Computed values

crystal  space group  system  theory  remark  result
gas-phase reaction [InCl2(NH2)]2 → 2 InCl2(NH2)  -  -  CCSD(T)//PBE0-D3(BJ)  not checked against measurements  dissociation enthalpy (T = 298 K) 243.2 kJ/mol
gaseous Ru(acac)(CO)  -  name: (acetylacetonato)(carbonyl)ruthenium  ωB97M-V without VV10//ωB97X-D3(BJ)  -  dipole moment μ 3.55 D
hexagonal GaN  -  palladium interstitial (Pdᵢ)  DD-RSH-CAM  a lower state may be missing; a charge may not be stable; this method missed its lab check on levels  emission FWHM at room temperature for electron capture in charge state +1 0.58 eV
Si-I  -  substitutional zinc impurity (Zn_Si), net spin 2 μB at charge 0 and 1 μB at charge -1  DD-r2SCAN  the spin is unsure; from an extrapolated curve; such values missed their lab check  energy released on relaxing charge state 0 from the equilibrium geometry of charge state -1 to its own 0.08 eV; Huang–Rhys factor S for relaxation in charge state 0 from the geometry of charge state -1 4.2
a free-standing (001) film of 6 cation layers cut from tetragonal (P42/nmc) ZrO2  -  indexed on a 3.6 × 3.6 × 5.2 Å cell, with 3 H2O taken up on each face per 26 Å² cell  r2SCAN+rVV10  not checked against measurements; the film left that phase as it relaxed, and what it became depends on the search; some molecules are loosely bound and turn easily; sensitive to the arrangement of H  mean QTAIM charge of the cations in cation plane 1 from the surface with the higher vacuum level 2.67 e; mean QTAIM charge of the cations in cation plane 2 from the surface with the higher vacuum level 2.67 e; mean QTAIM charge of the cations in cation plane 3 from the surface with the higher vacuum level 2.67 e; mean QTAIM charge of the cations in cation plane 4 from the surface with the higher vacuum level 2.67 e; mean QTAIM charge of the cations in cation plane 5 from the surface with the higher vacuum level 2.68 e; mean QTAIM charge of the cations in cation plane 6 from the surface with the higher vacuum level 2.67 e
electron-impact ion-pair formation from gas-phase TiF₂(NH₂) yielding TiF₂⁺ and NH₂⁻  -  -  r2SCAN-D4//ωB97X-D3(BJ)  not checked against measurements  thermochemical threshold at 0 K 11.44 eV
InGaZnO₄ in a low-density amorphous state at 5.53 g/cm³  -  In atom (bonded to 6 O; 3.96 Å from the defect) at an O vacancy holding one H (charge -1; as H on metal; the missing O was bonded to 1 In and 2 Zn; nearest metals Zn at 1.2 Å, In at 1.9 Å, Zn at 2.1 Å, Ga at 3.1 Å and Zn at 3.7 Å)  HSE06 on r2SCAN geometries  such values missed their lab check, which had only other elements; a learned potential made the glass; metals trap two of the electrons, and in HSE06 such forms are almost never as stable as charge +1; includes a lasting rearrangement of the glass  ¹¹⁵In quadrupolar coupling constant C_Q 118 MHz
pristine W(110)  -  reaction Hacac → C5H7O2* + H* (by C-H scission; Hacac = acetylacetone (enol)), 1.13 nm² cell  RPBE//r2SCAN+rVV10  r2SCAN+rVV10 missed its lab check on barriers  surface reaction barrier starting from the adsorbed state 0.20 eV; energy of the transition state with respect to the separated reactants -0.45 eV
HF-induced Ge-Ge bond breaking in GeH₂(GeH₃)-GeH₃ (a germanium cluster model) in water  -  3 further explicit waters, etchant at 1 mol/L, direct path with no adduct  DLPNO-CCSD(T)/CBS//B3LYP-D4 plus ωB97M-V/SMD solvation  this method missed its lab check; ωB97M-V's barriers for Ge and SiGe are far above those from measured etch rates  overall free-energy barrier ΔG‡ (25 °C, largest climb from the reactants or any earlier minimum) 179.1 kJ/mol; log10 of the Eyring rate constant per bond (s⁻¹) at 25 °C and 1 M etchant -18.6
H_i defect in amorphous In-Zn oxide, cation ratio In:Zn = 5:1  -  charge -1, as a hydroxyl whose O is bonded to In at 2.13 Å, In at 2.42 Å, In at 2.50 Å, In at 2.62 Å, with the next O 1.53 Å from H  r2SCAN meta-GGA  a learned potential made the glass; this method's wavenumbers just missed their lab check  harmonic wavenumber of the O–H stretching mode 2686 cm⁻¹; O–H bond length 1.014 Å; Bader charge on H 0.61 e
a-InZnO (In:Zn = 1:2)  -  Zn atom (neighbours O at 1.95, 1.97, 2.02 and 2.03 Å; H at 1.68 Å; nearest metal Zn at 2.84 Å; 1.68 Å from the defect) at interstitial H (charge 0; as H on metal; nearest metals Zn at 1.7 Å, In at 2.4 Å, Zn at 2.8 Å, In at 2.9 Å and Zn at 3.1 Å)  HSE06 on r2SCAN geometries  a learned potential made the glass; the structure isn't a minimum in HSE06; this form is never the stable one in HSE06  local s spin magnetization inside the PAW sphere -0.015 electrons; p contribution to the atom's net spin in its projector augmented-wave (PAW) sphere -0.003 electrons; l = 2 spin population in the atom's PAW augmentation sphere 0.100 electrons
the gas-phase dissociative electron attachment e⁻ + InF3(thf) → InF2(thf)⁻ (as loosely held pieces) + F  -  thf: tetrahydrofuran  B2GP-PLYP-D3(BJ)//ωB97X-D3(BJ)  not checked against measurements  thermochemical threshold at 0 K 2.06 eV
HfO₂  No. 29  hydrogen-hydrogen pair (Hᵢ–Hᵢ), charge +1, spin 1/2, about C1 symmetry, nucleus: O with 1 H at 1.04 Å and 3 Hf at 2.11 to 2.32 Å, 1.04 Å from the atom with the most spin  PBEsol on HSE06 geometries  this charge is never the stable one; the electron may be partly the host's own  ¹⁷O hyperfine coupling (A_xx + A_yy + A_zz)/3 -94.9 MHz; ¹⁷O anisotropic HFCC A_aniso (A∥ = A_iso + 2A_aniso) -13.5 MHz; ¹⁷O nuclear quadrupole coupling e²Qq/h -5.21 MHz; net unpaired spin inside the atomic Voronoi polyhedron 0.087 electrons
MgO  Fm-3m  Pd on Mg's site, in its lowest form at each charge  r2SCAN meta-GGA  not checked against measurements  (+1/0) level relative to the valence band maximum 1.61 eV; pressure derivative of the (+1/0) level position above the valence-band maximum 11 meV/GPa; pressure coefficient of the (+1/0) transition level relative to the conduction band, as depth below the CBM 50 meV/GPa
wz-AlN with a cation-site Sc concentration of 41.7%  -  (0001) film at -1% biaxial strain, one quasi-random Al28Sc20N48 cell, uniform polarization reversal through the layered hexagonal structure  DFT (PBEsol)  not checked against measurements  polarization switching barrier 183.0 meV per formula unit; energy difference between the reversed and initial states at fixed dopant positions -2.4 meV per formula unit
amorphous In-Ga-Zn oxide (In:Ga:Zn = 2:1:2)  -  O atom (bonded to 2 In and 2 Zn at 1.91 to 2.26 Å), defect-free, quenched sample 3  r2SCAN meta-GGA  such values missed their lab check; a learned potential made the glass  oxygen-17 quadrupolar coupling C_Q 2.37 MHz; EFG tensor asymmetry 0.70
gas-phase reaction Te(NMe2)2 + H2O → Te(NMe2)(OH) + HNMe2  -  -  transition-state theory on ωB97M(2)//PBE0-D3(BJ)  not checked against measurements; the barrier from the reactants' complex may be much higher  decadic logarithm of the rate per molecule (s⁻¹) at T = 200 °C with 100 Pa of the co-reactant -1.9; decadic logarithm of the rate per molecule (s⁻¹) at T = 300 °C with 100 Pa of the co-reactant -1.1; decadic logarithm of the rate per molecule (s⁻¹) at T = 400 °C with 100 Pa of the co-reactant -0.5
aqueous reaction Si(NH₂)F₂-NHSiH₃ + F⁻ (Si–N cleavage, SiN_x cluster model)  -  3 further explicit waters, etchant at 1 mol/L, associative path  ωB97M-V/SMD//B3LYP-D4  this method missed its lab check  Gibbs energy of the seventh transition state relative to the separated reactants (Si-N breaks, 25 °C) 14.5 kJ/mol; Gibbs free energy change from the separated reactants to the product complex at 25 °C -53.0 kJ/mol
hexagonal close-packed Ti  -  r2SCAN structure  DFT (PBEsol)  the lattice has imaginary phonons at 295 K in one or more functionals  ballistic conductance per unit area across the (0001) plane 0.712 ×10¹⁵ S/m²; ballistic conductance per unit area across the (10-10) plane 0.616 ×10¹⁵ S/m²; ballistic conductance per unit area across the (11-20) plane 0.636 ×10¹⁵ S/m²; ballistic conductance per unit area across the (10-11) plane 0.643 ×10¹⁵ S/m²
elementary step O₂* → 2O* on Ru(10-15) with an O precoverage of 8.9 × 10¹⁴ atoms/cm²  -  1.35 nm² cell  optB88-vdW//rev-vdW-DF2  the same calculation in rev-vdW-DF2 missed its lab check on clean surfaces' barriers; the layer rearranges into a higher form than its reference, and a lower one may exist; the search may have missed a lower arrangement of the layer; any barrier to entering the layer is left out  E_a,app (from the gas-phase reactant) -1.36 eV
TiN (100), bare  -  reaction Ru(EtCp)2 → C14H17Ru* + H* (by C-H scission, on the surface's metal atoms; Ru(EtCp)2 = bis(ethylcyclopentadienyl)ruthenium) at a full inhibitor layer of 1,3-dimethylimidazol-2-ylidene (bound by IMe → C5H7N2* + ½ H2; 3.4 per nm²), less one molecule per cell,, 1.78 nm² cell, gas at 10 Pa  transition-state theory on optB88-vdW//r2SCAN+rVV10  not checked against measurements; a higher saddle may lie on the way; an unconfirmed saddle; assumes that the H is carried off; other bonds change too; with estimated vibrations  log10 of the site-normalised net rate (s⁻¹) at 150 °C, parallel reactions not considered -9.8; log10 of the site-normalised net rate (s⁻¹) at 250 °C, parallel reactions not considered -8.1; log10 of the site-normalised net rate (s⁻¹) at 350 °C, parallel reactions not considered -7.0
gas-phase reaction TaF5 + H2S → TaF4(SH) + HF  -  -  transition-state theory on PBE0-D3(BJ)  not checked against measurements; the saddle lies below the separated products; the barrier from the reactants' complex may be much higher  decadic logarithm of the rate per molecule (s⁻¹) at T = 200 °C with 100 Pa of the co-reactant -0.7; decadic logarithm of the rate per molecule (s⁻¹) at T = 300 °C with 100 Pa of the co-reactant -0.1; decadic logarithm of the rate per molecule (s⁻¹) at T = 400 °C with 100 Pa of the co-reactant 0.4
antipolar orthorhombic ZrO₂ (space group Pbca) in which yttrium and scandium substitute for 6.25% and 6.25% of the cations, respectively, and 3.12% of the oxygen sites are left empty to compensate  -  stress-free, one quasi-random Zr28Y2Sc2O62 cell  DFT-LDA  not checked against measurements  shortest lattice parameter of the pseudocubic cell 5.026 Å; middle pseudocubic lattice parameter 5.058 Å; longest pseudocubic lattice parameter 5.187 Å
neutral Mg atom interacting with a neutral In atom in vacuum  -  lowest electronic state found, spin-unrestricted  scalar-relativistic r2SCAN  -  difference between the numbers of majority- and minority-spin electrons at 0.2 Å 1; difference between the numbers of majority- and minority-spin electrons at 0.25 Å 1; difference between the numbers of majority- and minority-spin electrons at 0.3 Å 1; difference between the numbers of majority- and minority-spin electrons at 0.35 Å 1; difference between the numbers of majority- and minority-spin electrons at 0.4 Å 1; difference between the numbers of majority- and minority-spin electrons at 0.45 Å 1
*SiI₃CH₃ → *SiI₂CH₃ + *I over Cu(111)  -  -  harmonic transition-state theory on rev-vdW-DF2  this method missed its lab check on barriers  log10 of the rate constant of the forward reaction in s⁻¹ at 200 °C 12.8; log10 of the rate constant of the forward reaction in s⁻¹ at 300 °C 12.9; log10 of the rate constant of the forward reaction in s⁻¹ at 400 °C 13.0; log10 of the backward rate constant in site⁻¹ s⁻¹ at 300 °C and unit coverages 7.4; log10 of the reaction probability per incident gas molecule at 300 °C 0.0
diamond-cubic Ge  -  silver interstitial (Agᵢ), with the pure elements as reservoirs  rev-vdW-DF2 with HSE06 band edges  an unsure finite-size correction; a lower state may be missing; not checked against measurements  formation energy with the Fermi level at midgap 2.33 eV; most stable charge state with the Fermi level at midgap 1 e
reaction Rh(C2H4)2(Cp)* → Rh(C2H4)2* + (Cp)* on Rh(111) precovered with 12.7 H per nm²  -  1.57 nm² cell  optB88-vdW//rev-vdW-DF2  the same calculation in rev-vdW-DF2 missed its lab check on clean surfaces' barriers; the clean surface's value is doubtful; DFT didn't follow the whole path; the saddle is mainly another motion than the bond's breaking  transition-state destabilization relative to the clean surface, both energies referenced to the gas (positive = less stable) 0.27 eV
c-BN  -  lithium interstitial (Liᵢ), charge +1, no free-carrier scattering  r2SCAN + T-matrix and Boltzmann transport  this method missed its lab check on dopants that give free carriers; the defect's scattering is probably a little low  defect concentration n_d that lowers κ_L by 10% at room temperature 2.6e+19 cm^-3; defect concentration n_d that lowers κ_L by 50% at room temperature 4.8e+20 cm^-3
SiClF₃* → SiClF₂* + F* on the Si-terminated NbSi₂(10-12) surface  -  -  harmonic transition-state theory on RPBE//rev-vdW-DF2  the reactant is unbound in this method, so this means little  log10 of the rate constant of the forward reaction in s⁻¹ at 200 °C 2.4; log10 of the rate constant of the forward reaction in s⁻¹ at 300 °C 4.1; log10 of the rate constant of the forward reaction in s⁻¹ at 400 °C 5.2
gas-phase dissociative electron attachment e⁻ + Ti(vinyl)Cl3 → TiCl3⁻ + C2H3  -  -  B2GP-PLYP-D3(BJ)//ωB97X-D3(BJ)  not checked against measurements  thermochemical threshold at 0 K 0.73 eV
BCl3 adsorbed on bare β-Si3N4(0001)  -  coverage 0.67 per nm², intact  r2SCAN+rVV10  the surface is metastable, as it has a lower form; at best metastable, as a reacted form is lower in r2SCAN+rVV10  net atoms-in-molecules (Bader) charge on the adsorbate 0.06 e; ΔE_vac on adsorption -0.60 eV
ZnO (P63mc) with Ga on 6.25% of the Zn sites (2.6×10²¹ cm⁻³)  -  periodic array of neutral dopants, at the undoped r2SCAN lattice  r2SCAN meta-GGA  not checked against measurements  mean linear eigenstrain of the cell 0.243 %; relative change in lattice parameter c on relaxing the cell 0.428 %; in-plane lattice strain (⊥ c) on relaxing the cell 0.150 %; doping-induced linear strain coefficient β (ε = βN) 0.92 Å^3; calculated bandgap shift caused solely by the dopants' lattice strain -0.014 eV